DFT results

a-HfO₂ slab with 6.7 surface OH per nm², FC6H4NH2 adsorbed, 1.19 nm² periodic slab model by r²SCAN+rVV10 (remark: not checked against measurements; one patch of a glass that a learned potential made) -> adsorption energy for molecular (undissociated) adsorption, negative if favorable -1.42 eV
bare copper(111), tetrakis(dimethylamido)hafnium adsorbed on a full inhibitor layer of 1,3-dimethylimidazol-2-ylidene (bound by IMe → C5H7N2* + ½ H2; 3.4 per nm²), less one molecule per cell,, 1.48 nm² periodic slab model by rev-vdW-DF2//r²SCAN+rVV10 (remark: not checked against measurements) -> adsorption energy for molecular (undissociated) adsorption, negative if favorable -0.84 eV
a-Ta₂O₅ slab with 4.7 surface OH per nm², (cyclopentadienyl)trimethoxohafnium adsorbed, 1.27 nm² periodic slab model by r²SCAN+rVV10 (remark: not checked against measurements; includes a rearrangement of the surface; one patch of a glass that a learned potential made; the slab has a lower form) -> adsorption energy for molecular (undissociated) adsorption, negative if favorable -2.38 eV
bare ruthenium(0001), tetrakis(ethylmethylamido)hafnium adsorbed on a full inhibitor layer of butylphosphonic acid (bound by BuPO3H2 → PC4H10O3* + ½ H2; 5.7 per nm²), 1.57 nm² periodic slab model by r²SCAN+rVV10 (remark: not checked against measurements; the reference layer relaxed to a lower form) -> adsorption energy for molecular (undissociated) adsorption, negative if favorable -0.68 eV
a-SiO₂ slab with 4.1 surface OH per nm², (cyclopentadienyl)tris(dimethylamido)hafnium adsorbed on a full inhibitor layer of butyltrihydroxysilane (bound by Si(nBu)(OH)3 + H* → SiC4H11O2* + H2O; 2.8 per nm²), less one molecule per cell,, 1.45 nm² periodic slab model by optB88-vdW//r²SCAN+rVV10 (remark: not checked against measurements; a better pose may have been missed; one patch of a glass that a learned potential made; the slab has a lower form) -> adsorption energy for molecular (undissociated) adsorption, negative if favorable -1.21 eV
a-Si₃N₄ with 4.3 NH₂/nm² and 4.3 NH/nm², tetrakis(dimethylamido)hafnium adsorbed on a full inhibitor layer of HCOOH (bound by HCOOH + NH2* → CHO2* + NH3; 4.3 per nm²), less one molecule per cell,, 1.16 nm² periodic slab model by optB88-vdW//r²SCAN+rVV10 (remark: not checked against measurements; one patch of a glass that a learned potential made; the slab has a lower form) -> adsorption energy for molecular (undissociated) adsorption, negative if favorable -1.27 eV
a-Al₂O₃ slab with 7.2 surface OH per nm², bis(ethylbenzene)molybdenum adsorbed on a full inhibitor layer of acetic acid (bound by AcOH + OH* → C2H3O2* + H2O; 5.4 per nm²), 1.11 nm² periodic slab model by rev-vdW-DF2//r²SCAN+rVV10 (remark: not checked against measurements; one patch of a glass that a learned potential made; the reference layer relaxed to a lower form; the slab has a lower form) -> adsorption energy for molecular (undissociated) adsorption, negative if favorable -0.67 eV
bare TiN(100), WF6 adsorbed on a full inhibitor layer of acetic acid (bound by AcOH → C2H3O2* + ½ H2; 5.6 per nm²), less one molecule per cell,, 1.78 nm² cell by rev-vdW-DF2//r²SCAN+rVV10 (remark: not checked against measurements) -> adsorption energy for molecular (undissociated) adsorption, negative if favorable -1.90 eV
bare molybdenum(110), H2 adsorbed on a full inhibitor layer of 3-hexyne (bound by hexyne → C6H9* + ½ H2; 3.3 per nm²), 1.54 nm² periodic slab model by optB88-vdW//r²SCAN+rVV10 (remark: r2SCAN+rVV10 missed its lab check on layers' densities and losses; the reference surface relaxed to a lower form) -> adsorption energy for molecular (undissociated) adsorption, negative if favorable -0.01 eV
H-capped silicon (100)-(2×1) surface, one H on each atom of the dimers, bis(ethylcyclopentadienyl)ruthenium adsorbed on a full inhibitor layer of butylphosphonic acid (bound by BuPO3H2 + H* → PC4H10O3* + H2; 5.1 per nm²), less one molecule per cell,, 1.18 nm² periodic slab model by r²SCAN+rVV10 (remark: not checked against measurements) -> adsorption energy for molecular (undissociated) adsorption, negative if favorable -0.77 eV
AlN(0001) with a mixed 3:1 NH₂:NH₃ termination, one group on every top Al atom, (benzene)(1,3-cyclohexadiene)ruthenium adsorbed, 1.00 nm² periodic slab model by HSE06-D3(BJ)//r²SCAN+rVV10 (remark: not checked against measurements; the polar slab has an unscreened field) -> adsorption energy for molecular (undissociated) adsorption, negative if favorable -0.67 eV
bare Pt(111), MoCl5 adsorbed on a full inhibitor layer of ethanol (bound by EtOH → C2H5O* + ½ H2; 4.2 per nm²), 1.67 nm² cell by rev-vdW-DF2//r²SCAN+rVV10 (remark: not checked against measurements; the reference layer relaxed to a lower form) -> adsorption energy for molecular (undissociated) adsorption, negative if favorable -0.79 eV
bare tungsten(110), tetrakis(dimethylamido)hafnium adsorbed on a full inhibitor layer of (diethylamino)trimethylsilane (bound by SiMe3(NEt2) → SiC7H18N* + ½ H2; 2.0 per nm²), less one molecule per cell,, 1.48 nm² periodic slab model by r²SCAN+rVV10 (remark: not checked against measurements) -> adsorption energy for molecular (undissociated) adsorption, negative if favorable -1.81 eV
wurtzite CoO(0001) with 5.7 bridging OH per nm² (a model of cobalt's native oxide), HfCl4 adsorbed on a full inhibitor layer of butanethiol (bound by BuSH + OH* → C4H9S* + H2O; 5.7 per nm²), 1.40 nm² cell by r²SCAN+rVV10 (remark: not checked against measurements) -> adsorption energy for molecular (undissociated) adsorption, negative if favorable -0.33 eV
Cu₂O(100) surface bearing 5.6 bridging OH groups per nm², representing the native oxide of copper, tricarbonyl(trimethylenemethane)ruthenium adsorbed, 1.43 nm² periodic slab model by rev-vdW-DF2//r²SCAN+rVV10 (remark: not checked against measurements) -> adsorption energy for molecular (undissociated) adsorption, negative if favorable -0.56 eV
a-Si₂N₂O (NH₂: 1.7 nm⁻², OH: 3.4 nm⁻², NH: 3.4 nm⁻²), MoO2Cl2 adsorbed on a full inhibitor layer of (dimethylamino)trimethylsilane (bound by SiMe3(NMe2) + H* → SiC3H9* + C2H7N; 2.5 per nm²), less one molecule per cell,, 1.18 nm² periodic slab model by optB88-vdW//r²SCAN+rVV10 (remark: not checked against measurements; one patch of a glass that a learned potential made; the slab has a lower form) -> adsorption energy for molecular (undissociated) adsorption, negative if favorable -1.14 eV